Simulation summary

| compound | space group | theory | mean electronic dielectric constant ε∞ | static refractive index n(0) averaged over directions | ne − no |
|---|---|---|---|---|---|
| Cs2Pb2O3 | I213 | DFT (PBEsol) | 4.809 | 2.193 | 0.000 |